DFT results

crystal, system, method, remark, "relative energy (references: bulk monoclinic P21/c and free H2O, 0 K) [meV per cation]", total energy of the corresponding bulk phase relative to the bulk m-phase (P21/c) [meV per cation]
vacuum-separated Hf0.5Zr0.5O2 (001) slab containing 6 cation planes and constructed from the nonpolar orthorhombic structure (space group Pbcn), "indexed on a 5.0 × 5.7 × 5.2 Å cell, Hf and Zr in alternate planes, with 2 H2O taken up on each face per 28 Å² cell", one-shot HSE06 on r²SCAN+rVV10 orbitals and geometries, not checked against measurements, 42.6, 82.6